Calculated properties

We ran detailed balance with unit sticking on r²SCAN+rVV10//rev-vdW-DF2 on cyclo[CH2CH2CH2CH2CH2CH2](ads) on Mo(111) (remark: the same calculation in rev-vdW-DF2 missed its lab check on binding energies) and found that its log10 of the desorption rate constant in s⁻¹ (200 °C) is 7.5, its log10 of the desorption rate constant in s⁻¹ (300 °C) is 8.8 and its log10 of the desorption rate constant in s⁻¹ (400 °C) is 9.6.